| compound | symmetry | case | method | result |
|---|---|---|---|---|
| CuTi | P-6m2, #187 | -2.4% (0001) biaxial strain, out-of-plane dimension fixed | WC | electronic density of states near the Fermi level (within about 0.2 eV) 0.952 states/eV per atom; mean carrier speed at the Fermi energy 3.207 10⁵ m/s |
| TiVSSe3 | Pm, #6 | - | PBE | electronic density of states near the Fermi level (within about 0.2 eV) 0.500 states/eV per atom; spin polarization around the Fermi energy 48.75 %; largest atomic spin magnetic moment 0.986 Bohr magnetons |
| ZnMg | Pm-3m, #221 | cell parameters taken from AgZn | LAK | electronic density of states near the Fermi level (within about 0.2 eV) 0.266 states/eV per atom; mean carrier speed at the Fermi energy 12.94 10⁵ m/s |
| Si2C3 | R3m | - | GFN1-xTB (tight binding) | electronic density of states near the Fermi level (within about 0.2 eV) 0.172 states/eV per atom |